DFT results

scandium yttrium aluminum oxide ScYAl2O6 in #123 / TPSS / effective mass of electrons 0.66 m_e
cubic perovskite SrZrO3 / TASK / effective mass of electrons 0.53 m_e
Li2AsPS6 in #8, ε_biax = +3% in the (100) plane, all other strains zero / PBE+SOC / effective mass of electrons 2.35 m_e
potassium aluminum fluoride KAlF4 in #65 / PBE+D4 / effective mass of electrons 0.58 m_e